## the reaction O2* → 2 O* on Ir(211) precovered with 1.8 CH2CHCH2 per nm², 1.09 nm² cell
harmonic transition-state theory on r2SCAN+rVV10//rev-vdW-DF2 results
remark: the same calculation in rev-vdW-DF2 missed its lab check on clean surfaces' barriers; any barrier to entering the layer is left out; no saddle was found on the path
log10 of the reaction probability per collision from the gas (300 °C, if the layer doesn't block it): 0.0

## dissociation of adsorbed Rh(CH2CHCH2)(CO)2 into adsorbed Rh(CH2CHCH)(CO)2 and adsorbed H on Si-terminated MnP-type RhSi(011) (axes b < a < c) precovered with 12.6 Si atoms/nm², periodic surface cell of 1.58 square nanometres
harmonic transition-state theory on r2SCAN+rVV10//rev-vdW-DF2 results
remark: the same calculation in rev-vdW-DF2 missed its lab check on clean surfaces' barriers; the surface itself rearranges; the search may have missed a lower arrangement of the layer; may be too fast, as any rise to the separated fragments isn't counted
log10 of the reaction probability per collision from the gas (300 °C): 0.0

## the reaction Cu(P(CH3)3)(acac)* → Cu(CH3C(O)CHC(CH2)O)(P(CH3)3)* + H* on Al-terminated θ-CuAl2(001) precovered with 16.4 H per nm², 1.83 nm² cell, acac: acetylacetonate
harmonic transition-state theory on optB88-vdW//rev-vdW-DF2 results
remark: the same calculation in rev-vdW-DF2 missed its lab check on clean surfaces' barriers; the surface itself rearranges; the layer rearranges into a higher form than its reference, and a lower one may exist; may include a further rebuilding of the surface; a lower path, on which other bonds change too, may exist; may be too fast, as any rise to the separated fragments isn't counted
log10 of the reaction probability per collision from the gas (300 °C, if the layer doesn't block it): -7.6

## the reaction Ni(iPr-amd)2* → Ni(CH3CH(CH2)NC(CH3)NCH(CH3)CH3)(iPr-amd)* + H* on Al/Ni-terminated NiAl(110) precovered with 8.5 H per nm², 1.64 nm² cell, iPr-amd: N,N'-diisopropylacetamidinate
harmonic transition-state theory on r2SCAN+rVV10//rev-vdW-DF2 results
remark: the same calculation in rev-vdW-DF2 missed its lab check on clean surfaces' barriers; the barrier may be too low, as DFT didn't follow the whole path; any barrier to entering the layer is left out; may be too fast, as any rise to the separated fragments isn't counted
log10 of the reaction probability per collision from the gas (300 °C, if the layer doesn't block it): -4.3

## reaction Ru(cymene)(chd)* → Ru(chd)* + cymene* on Ru(10-15) precovered with 11.8 H per nm², 1.69 nm² cell, chd: 1,3-cyclohexadiene, cymene: p-cymene
harmonic transition-state theory on optB88-vdW//rev-vdW-DF2 results
remark: the same calculation in rev-vdW-DF2 missed its lab check on clean surfaces' barriers; the barrier may be far too high, as the path may not begin at the reactant's lowest pose; the barrier may be far too high, as the top wasn't joined to the reactant; no saddle, as the path falls straight to the products; may be too fast, as any rise to the separated fragments isn't counted
log10 of the reaction probability per collision from the gas (300 °C, if the layer doesn't block it): 0.0

## the reaction Ni(iPr-dad)2* → Ni(CH3CH(CH3)NCHCHNC(CH3)CH3)(iPr-dad)* + H* on Ni/Si-terminated NiSi(111) precovered with 3.9 Cl per nm², 1.54 nm² cell, iPr-dad: 1,4-diisopropyl-1,4-diazabutadiene
harmonic transition-state theory on r2SCAN+rVV10//rev-vdW-DF2 results
remark: the same calculation in rev-vdW-DF2 missed its lab check on clean surfaces' barriers; the layer rearranges into a higher form than its reference, and a lower one may exist; the search may have missed a lower arrangement of the layer; any barrier to entering the layer is left out; may be too fast, as any rise to the separated fragments isn't counted
log10 of the reaction probability per collision from the gas (300 °C, if the layer doesn't block it): 0.0

## the reaction AlH(CH3)2* → AlH(CH3)* + CH3* on Al-terminated Al3Ti(110) precovered with 6.4 I per nm², 1.4 nm² cell
harmonic transition-state theory on RPBE//rev-vdW-DF2 results
remark: the layer has a lower arrangement that the search missed; the surface itself rearranges; counts from the reactant's rearranged layer; any barrier to entering the layer is left out
log10 of the reaction probability per collision from the gas (300 °C, if the layer doesn't block it): -13.6

## elementary step H2O2* → OOH* + H* on Cl-covered Mo(110) with 8.9 preadsorbed Cl atoms per nm², periodic surface cell of 1.12 square nanometres
harmonic transition-state theory on r2SCAN+rVV10//rev-vdW-DF2 results
remark: the same calculation in rev-vdW-DF2 missed its lab check on clean surfaces' barriers; only an estimate, as no saddle converged; may be too fast, as any rise to the separated fragments isn't counted; a reactant or product has no intact minimum
log10 of the reaction probability per collision from the gas (300 °C, if the layer doesn't block it): -7.4

## dissociation of adsorbed (CH3)2NNH2 into adsorbed CH3N(CH2)NH2 and H on CO-precovered Rh(111) (9.9 CO per nm²), periodic surface cell of 1.01 square nanometres
harmonic transition-state theory on RPBE//rev-vdW-DF2 results
remark: the layer rearranges into a higher form than its reference, and a lower one may exist; any barrier to entering the layer is left out; may be too fast, as any rise to the separated fragments isn't counted
log10 of the reaction probability per collision from the gas (300 °C, if the layer doesn't block it): -17.5

## dissociation of adsorbed WOCl4 into adsorbed WOCl3 and Cl on I-covered, Si-terminated tetragonal WSi2(112) (5.6 I nm⁻²), periodic surface cell of 1.24 square nanometres
harmonic transition-state theory on rev-vdW-DF2 results
remark: this method missed its lab check on clean surfaces' barriers; the layer has a lower arrangement that the search missed; the barrier may be too high, as the path starts above the reactants' lowest state; the saddle has no imaginary mode on a rigid slab; the surface itself rearranges; the layer rearranges into a higher form than its reference, and a lower one may exist; may include a further rebuilding of the surface; any barrier to entering the layer is left out; may be too fast, as any rise to the separated fragments isn't counted
log10 of the reaction probability per collision from the gas (300 °C, if the layer doesn't block it): -6.6

## the reaction SiH3OCH(CH3)2* → SiH2OCH(CH3)2* + H* on Si/Ti-terminated Ti5Si3(0001)
harmonic transition-state theory on optB88-vdW//rev-vdW-DF2 results
remark: the same calculation in rev-vdW-DF2 missed its lab check on barriers; the saddle has no imaginary mode on a rigid slab; the program warned about an electronic state; the barrier may be too low, as DFT didn't follow the whole path; it probably has a faster way to split; the saddle is mainly another motion than the bond's breaking
log10 of the reaction probability per collision from the gas (300 °C): 0.0

## splitting of surface-bound SiH2Cl2 into surface-bound SiHCl2 and one hydrogen adatom on the Si termination of C54-TiSi2(111) precovered with CH3CH(CH3)O at an areal density of 4.4 nm⁻², periodic surface cell of 1.36 square nanometres
harmonic transition-state theory on optB88-vdW//rev-vdW-DF2 results
remark: the same calculation in rev-vdW-DF2 missed its lab check on clean surfaces' barriers; the layer has a lower arrangement that the search missed; the surface itself rearranges; counts from the reactant's rearranged layer; the top may be too high, as its layer is in a higher form than the reactant's; the search may have missed a lower arrangement of the layer; getting through the layer probably has a higher barrier
log10 of the reaction probability per collision from the gas (300 °C, if the layer doesn't block it): -12.0